Computed values

Compound  Symmetry  System  Functional  Remark  Result
monoclinic Ti3AgAl4  P2/m, monoclinic  -  r2SCAN+SOC  -  density of states N(E) averaged over approximately E_F ± 0.4 eV 0.670 states/eV per atom
corundum-type Ti2O3  R-3c  -  rMS-RPBEl  -  density of states N(E) averaged over approximately E_F ± 0.4 eV 0.520 states/eV per atom
trigonal Ta2Mo2CN  P-3m1, trigonal  -  AM05  -  density of states N(E) averaged over approximately E_F ± 0.4 eV 0.563 states/eV per atom
triclinic Ca5Pd2  P-1, triclinic  -  HSE06  -  density of states N(E) averaged over approximately E_F ± 0.4 eV 0.495 states/eV per atom
Zr5N5O2  C2/m  -  AM05  -  density of states N(E) averaged over approximately E_F ± 0.4 eV 0.129 states/eV per atom
rhombohedral Ru3Sn2S2  R-3m, rhombohedral  neutral point defect Sn_Ru, cell size N_atoms = 28  optB88-vdW  -  density of states N(E) averaged over approximately E_F ± 0.4 eV 0.648 states/eV per atom
orthorhombic Hf6Fe5Ni  Immm, orthorhombic  -  HSE06  -  density of states N(E) averaged over approximately E_F ± 0.4 eV 0.393 states/eV per atom
2H-tantalum disulphide  -  point defect Rh_Ta, substituted fraction x = 1/8  r2SCAN+rVV10  doubtful: the cells may differ in a second way, such as a distortion that only some of them made, so their differences needn't come from the stated change  density of states N(E) averaged over approximately E_F ± 0.4 eV 0.368 states/eV per atom
trigonal Ta3W2Mo2P7  P3m1, trigonal  neutral point defect B_i, cell size N_atoms = 42  PBEsol  -  density of states N(E) averaged over approximately E_F ± 0.4 eV 0.380 states/eV per atom
rhombohedral Ba2Pd3In  R-3m, rhombohedral  neutral point defect Pd_In, cell size N_atoms = 24  HSE06  -  density of states N(E) averaged over approximately E_F ± 0.4 eV 0.345 states/eV per atom
tetragonal La2NiAu3Ge4  P-4m2, tetragonal  neutral point defect v_Ge (site 2 of 3), cell size N_atoms = 30  r2SCAN+SOC  -  density of states N(E) averaged over approximately E_F ± 0.4 eV 0.489 states/eV per atom
TaNb2CrN2  P4/nmm  Ni substituting for Cr, 1 in 8  PBEsol  -  density of states N(E) averaged over approximately E_F ± 0.4 eV 0.599 states/eV per atom
Ba2AgB2O6  C2/m  neutral O vacancy (site 1 of 2), 66-atom cell  HSE06  -  density of states N(E) averaged over approximately E_F ± 0.4 eV 0.096 states/eV per atom
triclinic HfTiNi2Si8  P1, triclinic  neutral point defect v_Si (site 7 of 8), cell size N_atoms = 36  r2SCAN  -  density of states N(E) averaged over approximately E_F ± 0.4 eV 0.388 states/eV per atom
monoclinic Ru2GaB  P2_1/m, monoclinic  point defect Si_Ga, substituted fraction x = 1/8  r2SCAN  -  density of states N(E) averaged over approximately E_F ± 0.4 eV 0.394 states/eV per atom
orthorhombic Sc3Ir2Cu  Cmmm, orthorhombic  neutral point defect v_Ir, cell size N_atoms = 24  PBEsol  -  density of states N(E) averaged over approximately E_F ± 0.4 eV 0.586 states/eV per atom
cubic CuGa4AlO8  F-43m, cubic  neutral point defect v_O (next to 1 Al and 3 Ga), cell size N_atoms = 28  PBEsol  -  density of states N(E) averaged over approximately E_F ± 0.4 eV 0.277 states/eV per atom
monoclinic SrAuSbSe3  P2_1/m, monoclinic  neutral point defect v_Au, cell size N_atoms = 24  SOGGA  -  density of states N(E) averaged over approximately E_F ± 0.4 eV 0.131 states/eV per atom
tetragonal SrAg2GaSn  I4mm, tetragonal  point defect Cu_Ag, substituted fraction x = 1/10  HSE06  -  density of states N(E) averaged over approximately E_F ± 0.4 eV 0.365 states/eV per atom
orthorhombic Ta5Mo3  Pmm2, orthorhombic  neutral point defect Ta_Mo (next to 4 Mo and 4 Ta), cell size N_atoms = 32  r2SCAN  -  density of states N(E) averaged over approximately E_F ± 0.4 eV 0.912 states/eV per atom
hexagonal La3Au2Ag3  P-62m, hexagonal  neutral point defect Au_Ag, cell size N_atoms = 24  r2SCAN  -  density of states N(E) averaged over approximately E_F ± 0.4 eV 0.718 states/eV per atom
Y2Nb2C3  P-1  -  optB88-vdW  -  density of states N(E) averaged over approximately E_F ± 0.4 eV 0.473 states/eV per atom
Ta3W2Mo4  P-3m1  neutral Mo vacancy (next to 4 Ta and 4 W), 36-atom cell  HSE03  -  density of states N(E) averaged over approximately E_F ± 0.4 eV 0.485 states/eV per atom
VSiGe  P3212  -  OFR2  -  density of states N(E) averaged over approximately E_F ± 0.4 eV 0.481 states/eV per atom
trigonal Y9Al3N2  P-3m1, trigonal  neutral point defect N_i, cell size N_atoms = 28  TM  -  density of states N(E) averaged over approximately E_F ± 0.4 eV 0.542 states/eV per atom
triclinic V9Te8  P1, triclinic  point defect Nb_V (site 1 of 9), substituted fraction x = 1/18  LDA  -  density of states N(E) averaged over approximately E_F ± 0.4 eV 0.712 states/eV per atom
beta1-Cu3Al  -  point defect Ti_Al, substituted fraction x = 1/8  MS-B86bl  -  density of states N(E) averaged over approximately E_F ± 0.4 eV 0.371 states/eV per atom
PtPd2Al  I4/mcm  Ag substituting for Pt, 1 in 8  AM05  -  density of states N(E) averaged over approximately E_F ± 0.4 eV 0.554 states/eV per atom
tetragonal VNi14Ge  P4/mmm, tetragonal  -  mBEEF  doubtful  density of states N(E) averaged over approximately E_F ± 0.4 eV 0.811 states/eV per atom; spin polarization near the Fermi level -60.44 %; maximum local spin moment 1.305 μ_B
tetragonal yttrium disilicide  -  point defect Nb_Si, substituted fraction x = 1/20  SCAN+rVV10  -  density of states N(E) averaged over approximately E_F ± 0.4 eV 0.449 states/eV per atom
cubic V15Ru  Pm-3m, cubic  neutral point defect Va_V (site 3 of 4), cell size N_atoms = 32  vdW-DF2  -  density of states N(E) averaged over approximately E_F ± 0.4 eV 1.403 states/eV per atom
Sc4AsTe3  I4/mmm  P substituting for Te (site 1 of 2), 1 in 12  r2SCAN+SOC  -  density of states N(E) averaged over approximately E_F ± 0.4 eV 0.565 states/eV per atom